Calculated properties

We ran LDA on the (100) surface of W3Ge2Si4 in C2/m (17.8 Å film) and found that its surface energy is 2.58 J m-2.
When a (10-10)-oriented wurtzite MgO surface in P63mc (11.4 Å film) is calculated with PBEsol, the ionization energy is 5.47 eV. Measurements on MgO (Fm-3m) find an ionisation energy of 6.7 eV (MIES).
When a (010)-oriented IrWO4 surface in Cmmm (13.3 Å film) is calculated with PBE, the near-Fermi-level density of states (DOS, window half-width ≈ 0.2 eV) is 0.340 states/eV per atom.
We ran PBE on Y_Ba in TiNbBa2O6 in P4/mmm (1 in 6) (remark: doubtful) and found that its substitution energy is 0.28 eV.
When SnTiCa2O6 in P4/mmm is calculated with vdW-DF-C09, the average volume per atom is 12.4 Å^3/atom.
When ordered HfSe1.5S0.5 in P-3m1 is calculated with r²SCAN+rVV10, the G_Hill is 25.05 GPa, the Hill-averaged Young's modulus is 60.98 GPa, the stiffness matrix element C11 is 133.5 GPa, the stiffness matrix element C12 is 26.44 GPa, the stiffness matrix element C13 is 8.48 GPa and the stiffness matrix element C33 is 36.22 GPa.
When a (010)-oriented Pt3Se4Te2 surface in C2/m (3.9 Å film) is calculated with PBE, the surface energy is 0.37 J m-2.
We ran PET-OMAD-S (machine-learned potential) on Cd2Pb3Te5 in C2/m (remark: without LO-TO splitting) and found that its highest optical phonon frequency at Γ is 112 1/cm.